r2SCAN meta-GGA run on monoclinic Pd2As2O7 (space group C2/c, #15) finished: slope of Eg versus pressure = 39.8 meV/GPa, calculated bandgap volume deformation potential αV = -1.94 eV, calculated hydrostatic deformation potential of the lowest direct gap (dE/d ln V) = -1.85 eV, bulk modulus (K) = 48.7 GPa
r2SCAN meta-GGA run on LiAgRhCl6 (space group P-31c) finished: mean Bader basin volume V_Bader of Li = 3.4 Å3, mean Bader basin volume V_Bader of Ag = 18.1 Å3, mean Bader basin volume V_Bader of Rh = 12.9 Å3, mean Bader basin volume V_Bader of Cl = 25.9 Å3
r2SCAN meta-GGA run on tetragonal KLiSn (space group I4/mmm, #139) finished: width of the hyperbolic region = 1.15 eV, average interband ε₂ between 800 and 2500 nm = 0.59
r2SCAN meta-GGA run on SrCuZn2 (space group R3m) finished: perceptual lightness L* = 84, a* = -4, b* coordinate in CIELAB colour space = 6, chroma C* = 8
r2SCAN meta-GGA run on monoclinic Gd4ZrO4Se4 (space group C2/m, #12) finished: Vzz at the Zr nucleus = -18.7 ×10²¹ V/m², asymmetry parameter η of the Zr EFG tensor = 0.10, absolute value of eQV_zz/h at the zirconium nucleus = 79.5 MHz, max. NQR freq. (Zr) = 23.8 MHz
r2SCAN meta-GGA run on orthorhombic Sc8InAl2 (space group Immm, #71) finished: minimum scandium–aluminum bond distance d_min = 2.90 angstrom, nearest-neighbour spacing d(Sc–Sc) = 3.01 angstrom, minimum scandium–indium bond distance d_min = 3.08 angstrom
r²SCAN+rVV10 run on monoclinic KCaGeCl5 (space group C2/c, #15) finished: absolute value of eQV_zz/h at the calcium nucleus = 2.23 MHz, max. NQR freq. (Ca) = 0.465 MHz, Vzz at the Ge nucleus = -5.21 ×10²¹ V/m², asymmetry parameter η of the Ge EFG tensor = 0.05, absolute value of eQV_zz/h at the germanium nucleus = 24.7 MHz, max. NQR freq. (Ge) = 4.12 MHz
r²SCAN+U run on trigonal RbMnNpBr6 (space group P-31c, #163) finished: absolute value of eQV_zz/h at the manganese nucleus = 2.27 MHz, max. NQR freq. (Mn) = 0.680 MHz, Vzz at the Br nucleus = -10.2 ×10²¹ V/m², asymmetry parameter η of the Br EFG tensor = 0.59, absolute value of eQV_zz/h at the bromine nucleus = 76.0 MHz, max. NQR freq. (Br) = 40.2 MHz
r2SCAN meta-GGA run on tetragonal MgCoP (space group P4/nmm, #129) finished: minimum cobalt–phosphorus bond distance d_min = 2.26 angstrom, minimum magnesium–phosphorus bond distance d_min = 2.64 angstrom
r2SCAN meta-GGA run on cubic La7Sb (space group Fm-3m, #225) finished: DOS(EF) (with SOC) = 0.97 per eV per atom
r²SCAN+rVV10 run on monoclinic Ba2VSe4 (space group P2_1/m, #11) finished: Vzz at the V nucleus = -5.37 ×10²¹ V/m², asymmetry parameter η of the V EFG tensor = 0.96, absolute value of eQV_zz/h at the vanadium nucleus = 6.76 MHz, max. NQR freq. (V) = 1.31 MHz
r2SCAN meta-GGA run on rhombohedral Th2Co7 finished: formation energy per atom = -0.04 eV per atom
r2SCAN meta-GGA run on Pb4Zr3TiO12 (space group Pm) finished: mean Bader basin volume V_Bader of Pb = 21.1 Å3, mean Bader basin volume V_Bader of Zr = 10.1 Å3, mean Bader basin volume V_Bader of Ti = 7.2 Å3, mean Bader basin volume V_Bader of O = 13.5 Å3
r2SCAN meta-GGA run on monoclinic Ca2Ag3Zn (space group Cm, #8) finished: 11 component of the elastic stiffness tensor in Voigt notation = 74.9 GPa, 12 component of the elastic stiffness tensor in Voigt notation = 45.1 GPa, 13 component of the elastic stiffness tensor in Voigt notation = 39.7 GPa, 22 component of the elastic stiffness tensor in Voigt notation = 88.9 GPa, 23 component of the elastic stiffness tensor in Voigt notation = 46.4 GPa, 33 component of the elastic stiffness tensor in Voigt notation = 74.4 GPa
r²SCAN+rVV10 shifted to the HSE06 gap run on monoclinic SbH (space group C2/m, #12) finished: refractive index in the long-wavelength limit = 2.78, ion-clamped dielectric constant = 7.74, optical constant n at 589 nm = 3.38, Δn(λ → ∞) = 0.763, Δn at 589 nm = 1.353, optical absorption edge at 1 μm⁻¹ (direct transitions only) = 2.36 eV
r2SCAN meta-GGA run on Na2GaBSe4 (space group I-4) finished: formation energy per atom = -0.81 eV per atom
r2SCAN meta-GGA run on Ca3Pt2Ag (space group Cmmm) finished: DOS(EF) (with SOC) = 0.30 per eV per atom
HSE06 hybrid DFT run on NiMn4O8 (space group C2/m) finished: calculated Eg = 0.00 eV
r2SCAN meta-GGA run on orthorhombic La12GaSi5 (space group Immm, #71) finished: shear elastic modulus = 21.3 GPa, Young's modulus = 54.9 GPa, ν = 0.29, mass density = 5.75 g/cm³, bulk modulus (K) = 42.8 GPa, Ranganathan–Ostoja-Starzewski anisotropy index = 0.16
r2SCAN meta-GGA run on URhGeO (space group P4/nmm) finished: mean atomic volume = 16.7 Å^3/atom
r²SCAN+rVV10 run on monoclinic Rb3Al2As3 (space group P2_1/m, #11) finished: normalized first moment of the occupied As 4p projected density of states about the VBM = -1.72 eV
r2SCAN meta-GGA run on orthorhombic SrMgF4 (space group Cmcm, #63) finished: bulk modulus B0 = 59 GPa
r2SCAN meta-GGA run on tetragonal CrRhIr (space group I4mm, #107) finished: g(EF) = 0.85 per eV per atom
r2SCAN meta-GGA run on tetragonal Zn2GaAl (space group P4/mmm, #123) finished: unscreened Drude plasma energy = 11.75 eV, lowest principal unscreened plasma frequency = 11.36 eV, lowest plasmon energy ħω_pl = 13.98 eV, −ε1/ε2 at 633 nm = 0.98, percentage of solar radiation absorbed by an opaque slab = 12 %, visible light transmittance of a 10 nm film = 7 %
r²SCAN+U run on cubic KSrFeCmO6 (space group F-43m, #216) finished: calculated Eg = 0.00 eV
r2SCAN meta-GGA run on tetragonal RuIr6Cu (space group P4/mmm, #123) finished: average interband ε₂ between 800 and 2500 nm = 105
r2SCAN meta-GGA run on Pt6Ga2B (space group Fm-3m) finished: n(B 2p) per atom summed over filled states = 2.5, normalized first moment of the occupied B 2p projected density of states about EF = -6.98 eV
r2SCAN meta-GGA run on hexagonal ScCrP (space group P-62m, #189) finished: minimum chromium–phosphorus bond distance d_min = 2.40 angstrom, minimum scandium–phosphorus bond distance d_min = 2.67 angstrom
r2SCAN meta-GGA run on monoclinic AgIrF5 (space group C2/c, #15) finished: mean atomic volume = 14.8 Å^3/atom
r²SCAN+U run on CsNiPO4·6H2O (space group F-43m) finished: ΔE_hull = 0.0 meV/atom, mass density = 2.63 g/cm³
r²SCAN+rVV10 run on triclinic C13H16Ru (space group P-1, #2) finished: average Ru Bader charge = 0.66 e, average C Bader charge = -0.09 e, average H Bader charge = 0.03 e
r2SCAN meta-GGA run on Dy3Os (space group Pnma) finished: DOS(EF) (with SOC) = 0.62 per eV per atom